Relaxed structures from a DFT study of these cases:
- the reaction Co* + Cl* + CH3OH(g) → Co(OCH3)* + HCl(g) at the added Co atom (originally bonded to 4 Cl) on CoCl2(10-14) with one added CoCl2 unit
- the reaction Co(OCH3)* + Cl* → CoCl(OCH3)(g) at the added Co atom (originally bonded to 4 Cl) on CoCl2(10-14) with one added CoCl2 unit
- the reaction Co* + 2 Cl* → CoCl2(g) at the added Co atom (originally bonded to 4 Cl) on CoCl2(10-14) with one added CoCl2 unit
- the reaction Co* + 2 Cl* + CH3OH(g) → CoCl(OCH3)(g) + HCl(g) at the added Co atom (originally bonded to 4 Cl) on CoCl2(10-14) with one added CoCl2 unit
- the etch reaction CoCl2(s) + CH3OH(g) → CoCl(OCH3)(g) + HCl(g) of bulk CoCl2 (R-3m)
- the added Co atom (originally bonded to 4 Cl) carrying 1 OCH3 (the surface has 1 Cl fewer) on CoCl2(10-14) with one added CoCl2 unit

They can include metastable forms and reference structures, such as a clean host or a free molecule. Learned potentials proposed many of the starting structures, and made any amorphous part.

A slab (CCl49Co25H3O, net moment 75 μB), relaxed in r2SCAN+rVV10 with the first 18 atoms held:
79
Lattice="12.6963 0 0 4.9352 11.6979 0 0 0 30" pbc="T T F"
Cl 12.586 0.162 6.004
Cl 2.826 2.115 6
Cl 5.766 4.064 6.002
Cl 8.706 6.013 6.003
Cl 11.646 7.96 6.004
Cl 14.584 9.909 6.005
Cl 7.898 0.851 6.411
Cl 10.836 2.801 6.411
Cl 13.774 4.753 6.413
Cl 4.016 6.702 6.414
Cl 6.955 8.65 6.414
Cl 9.894 10.598 6.411
Co 10.335 0.365 6.519
Co 13.272 2.317 6.518
Co 3.514 4.268 6.518
Co 6.454 6.216 6.52
Co 9.395 8.165 6.52
Co 12.332 10.114 6.519
Co 7.793 1.001 8.815
Cl 5.411 1.41 8.844
Co 10.728 2.961 8.82
Co 13.667 4.919 8.837
Co 3.904 6.864 8.838
Co 6.85 8.812 8.821
Co 9.797 10.753 8.815
Cl 10.193 0.566 8.856
Cl 13.13 2.534 8.851
Cl 8.347 3.354 8.859
Cl 3.37 4.485 8.853
Cl 11.295 5.325 8.905
Cl 6.31 6.433 8.852
Cl 9.266 8.374 8.856
Cl 4.451 9.208 8.906
Cl 12.201 10.312 8.861
Cl 7.414 11.158 8.859
Cl 14.221 7.268 8.951
Cl 7.71 1.102 11.255
Co 5.326 1.538 11.275
Cl 2.938 1.957 11.26
Cl 10.654 3.026 11.252
Co 8.272 3.447 11.305
Cl 5.869 3.902 11.26
Cl 13.611 4.974 11.294
Cl 8.813 5.818 11.259
Cl 3.876 6.938 11.295
Cl 6.818 8.906 11.253
Cl 9.736 10.87 11.255
Co 7.357 11.264 11.305
Cl 4.963 11.687 11.259
Co 11.216 5.376 11.351
Co 14.188 7.318 11.414
Co 4.435 9.302 11.35
Cl 11.827 7.747 11.548
Cl 14.709 9.659 11.548
H 11.663 11.097 13.473
Co 12.56 0.222 13.587
Co 2.776 2.171 13.6
Co 5.728 4.129 13.6
Co 8.657 6.053 13.588
Cl 5.221 1.696 13.698
Cl 8.126 3.597 13.714
Cl 11.02 5.383 13.745
Cl 4.505 9.486 13.746
Cl 7.276 11.457 13.714
Cl 14.26 7.212 13.939
Cl 10.294 0.403 13.979
Co 11.672 7.723 13.961
Cl 9.368 8.212 13.982
Co 14.792 9.786 13.963
Cl 13.226 2.369 14.118
Cl 3.486 4.304 14.146
Cl 6.419 6.275 14.118
O 12.707 9.544 14.328
C 11.915 10.735 14.468
H 10.997 10.512 15.015
H 12.484 11.502 14.999
Co 13.386 8.521 15.853
Cl 11.632 7.358 16.42
Cl 15.139 9.687 16.421

A slab (CCl49Co25H3O, net moment 75 μB), relaxed in r2SCAN+rVV10 with the first 18 atoms held:
79
Lattice="12.6963 0 0 4.9352 11.6979 0 0 0 30" pbc="T T F"
Cl 12.586 0.162 6.004
Cl 2.826 2.115 6
Cl 5.766 4.064 6.002
Cl 8.706 6.013 6.003
Cl 11.646 7.96 6.004
Cl 14.584 9.909 6.005
Cl 7.898 0.851 6.411
Cl 10.836 2.801 6.411
Cl 13.774 4.753 6.413
Cl 4.016 6.702 6.414
Cl 6.955 8.65 6.414
Cl 9.894 10.598 6.411
Co 10.335 0.365 6.519
Co 13.272 2.317 6.518
Co 3.514 4.268 6.518
Co 6.454 6.216 6.52
Co 9.395 8.165 6.52
Co 12.332 10.114 6.519
Co 7.793 1.001 8.815
Cl 5.411 1.41 8.843
Co 10.728 2.961 8.82
Co 13.667 4.919 8.837
Co 3.904 6.865 8.838
Co 6.85 8.812 8.822
Co 9.797 10.753 8.816
Cl 10.193 0.566 8.856
Cl 13.13 2.534 8.851
Cl 8.347 3.354 8.858
Cl 3.37 4.485 8.853
Cl 11.296 5.325 8.906
Cl 6.31 6.433 8.852
Cl 9.266 8.373 8.856
Cl 4.451 9.208 8.907
Cl 12.201 10.312 8.861
Cl 7.414 11.158 8.86
Cl 14.22 7.268 8.952
Cl 7.711 1.103 11.253
Co 5.326 1.538 11.274
Cl 2.937 1.957 11.26
Cl 10.654 3.026 11.251
Co 8.272 3.448 11.304
Cl 5.869 3.902 11.259
Cl 13.611 4.974 11.294
Cl 8.813 5.818 11.259
Cl 3.875 6.938 11.295
Cl 6.819 8.905 11.253
Cl 9.737 10.87 11.255
Co 7.358 11.263 11.306
Cl 4.963 11.686 11.259
Co 11.216 5.376 11.351
Co 14.187 7.318 11.415
Co 4.435 9.302 11.352
Cl 11.828 7.747 11.55
Cl 14.709 9.658 11.551
H 11.716 11.126 13.462
Co 12.558 0.222 13.587
Co 2.776 2.17 13.6
Co 5.727 4.128 13.6
Co 8.656 6.052 13.587
Cl 5.221 1.696 13.697
Cl 8.125 3.596 13.713
Cl 11.018 5.382 13.745
Cl 4.507 9.485 13.748
Cl 7.276 11.456 13.714
Cl 14.26 7.213 13.941
Cl 10.292 0.4 13.979
Co 11.672 7.72 13.965
Cl 9.368 8.211 13.98
Co 14.794 9.782 13.969
Cl 13.227 2.367 14.12
Cl 3.485 4.303 14.144
Cl 6.418 6.273 14.118
O 12.706 9.545 14.331
C 11.92 10.742 14.46
H 10.976 10.517 14.962
H 12.472 11.492 15.031
Co 13.379 8.526 15.857
Cl 11.63 7.353 16.422
Cl 15.138 9.685 16.424

A slab (CCl49Co25H3O, net moment 75 μB), relaxed in r2SCAN+rVV10 with the first 18 atoms held:
79
Lattice="12.6963 0 0 4.9352 11.6979 0 0 0 30" pbc="T T F"
Cl 12.586 0.162 6.004
Cl 2.826 2.115 6
Cl 5.766 4.064 6.002
Cl 8.706 6.013 6.003
Cl 11.646 7.96 6.004
Cl 14.584 9.909 6.005
Cl 7.898 0.851 6.411
Cl 10.836 2.801 6.411
Cl 13.774 4.753 6.413
Cl 4.016 6.702 6.414
Cl 6.955 8.65 6.414
Cl 9.894 10.598 6.411
Co 10.335 0.365 6.519
Co 13.272 2.317 6.518
Co 3.514 4.268 6.518
Co 6.454 6.216 6.52
Co 9.395 8.165 6.52
Co 12.332 10.114 6.519
Co 7.789 1.015 8.82
Co 10.727 2.96 8.818
Co 13.67 4.91 8.825
Co 3.914 6.858 8.839
Co 6.847 8.811 8.827
Co 9.79 10.762 8.82
Cl 10.194 0.573 8.857
Cl 5.406 1.415 8.873
Cl 13.134 2.527 8.853
Cl 8.346 3.366 8.873
Cl 3.377 4.478 8.856
Cl 11.288 5.312 8.872
Cl 6.314 6.428 8.858
Cl 14.233 7.264 8.899
Cl 9.252 8.377 8.854
Cl 4.461 9.208 8.904
Cl 12.196 10.326 8.857
Cl 7.404 11.16 8.877
Cl 7.725 1.111 11.258
Co 5.346 1.513 11.322
Cl 2.945 1.943 11.31
Cl 10.667 3.052 11.258
Co 8.283 3.457 11.324
Cl 5.882 3.892 11.321
Cl 13.605 4.987 11.268
Co 11.22 5.394 11.315
Cl 8.82 5.841 11.308
Cl 3.857 6.945 11.3
Co 14.16 7.335 11.343
Cl 11.751 7.771 11.302
Cl 6.799 8.9 11.274
Cl 9.73 10.855 11.26
Co 7.356 11.255 11.322
Cl 4.958 11.688 11.313
Co 4.419 9.304 11.351
Cl 14.723 9.686 11.441
Co 11.614 7.959 13.638
Co 12.595 0.201 13.653
Cl 5.263 1.643 13.736
Co 2.838 2.133 13.657
Cl 8.198 3.591 13.732
Co 5.771 4.063 13.675
Cl 11.115 5.521 13.73
Co 8.688 6.012 13.655
Cl 7.282 11.406 13.735
Cl 13.988 7.406 13.776
Cl 4.426 9.497 13.796
Cl 10.249 0.522 13.865
Co 14.736 9.719 13.87
Cl 12.226 10.256 13.877
Cl 13.277 2.321 14.209
Cl 3.515 4.282 14.181
Cl 6.447 6.227 14.179
Cl 9.401 8.164 14.208
Co 13.526 11.558 15.465
O 14.581 9.999 15.804
H 13.05 8.72 16.432
H 14.71 8.11 16.634
Cl 7.689 1.34 16.705
C 14.081 9.002 16.684
H 14.093 9.392 17.704

A slab (CCl49Co25H3O, net moment 75 μB), relaxed in r2SCAN+rVV10 with the first 18 atoms held:
79
Lattice="12.6963 0 0 4.9352 11.6979 0 0 0 30" pbc="T T F"
Cl 12.586 0.162 6.004
Cl 2.826 2.115 6
Cl 5.766 4.064 6.002
Cl 8.706 6.013 6.003
Cl 11.646 7.96 6.004
Cl 14.584 9.909 6.005
Cl 7.898 0.851 6.411
Cl 10.836 2.801 6.411
Cl 13.774 4.753 6.413
Cl 4.016 6.702 6.414
Cl 6.955 8.65 6.414
Cl 9.894 10.598 6.411
Co 10.335 0.365 6.519
Co 13.272 2.317 6.518
Co 3.514 4.268 6.518
Co 6.454 6.216 6.52
Co 9.395 8.165 6.52
Co 12.332 10.114 6.519
Co 7.793 1.002 8.815
Cl 5.41 1.409 8.845
Co 10.728 2.961 8.82
Co 13.667 4.919 8.836
Co 3.905 6.863 8.839
Co 6.85 8.813 8.821
Co 9.798 10.752 8.817
Cl 10.193 0.566 8.856
Cl 13.13 2.534 8.851
Cl 8.347 3.354 8.859
Cl 3.371 4.484 8.853
Cl 11.295 5.324 8.906
Cl 6.311 6.433 8.853
Cl 9.265 8.373 8.857
Cl 4.452 9.208 8.906
Cl 12.202 10.312 8.861
Cl 7.415 11.158 8.86
Cl 14.221 7.268 8.95
Cl 7.71 1.103 11.255
Co 5.327 1.537 11.276
Cl 2.938 1.956 11.26
Cl 10.653 3.026 11.252
Co 8.271 3.449 11.304
Cl 5.868 3.901 11.261
Cl 13.611 4.974 11.294
Cl 8.814 5.818 11.26
Cl 3.875 6.939 11.294
Cl 6.818 8.906 11.253
Cl 9.737 10.869 11.257
Co 7.357 11.264 11.306
Cl 4.963 11.687 11.26
Co 11.216 5.374 11.352
Co 14.187 7.319 11.411
Co 4.435 9.303 11.35
Cl 11.827 7.748 11.545
Cl 14.708 9.66 11.545
H 11.676 11.114 13.486
Co 12.562 0.223 13.589
Co 2.778 2.172 13.6
Co 5.731 4.13 13.602
Co 8.658 6.056 13.589
Cl 5.221 1.696 13.698
Cl 8.126 3.597 13.714
Cl 11.02 5.386 13.746
Cl 4.501 9.486 13.746
Cl 7.275 11.457 13.714
Cl 14.258 7.21 13.939
Cl 10.295 0.409 13.978
Co 11.672 7.726 13.958
Cl 9.369 8.216 13.979
Co 14.787 9.795 13.957
Cl 13.228 2.371 14.117
Cl 3.489 4.305 14.146
Cl 6.42 6.277 14.117
O 12.709 9.545 14.326
C 11.92 10.737 14.478
H 10.997 10.508 15.015
H 12.487 11.494 15.024
Co 13.394 8.516 15.848
Cl 11.629 7.368 16.42
Cl 15.136 9.696 16.42
